First-principles data

Mn2SeTe [P2/m, no. 10], ε_[001] = +1.5%, uniaxial; PBEsol+U; magnetic moment 0.0 Bohr magnetons per atom
CoNiPd2 [P3m1, no. 156], in the Fe2CoNi lattice; DFT (PBEsol); magnetic moment 0.7 Bohr magnetons per atom